Computed values

Within r2SCAN, Pt4Co5 [I4/mmm] is found to have a bulk modulus K of 227 GPa.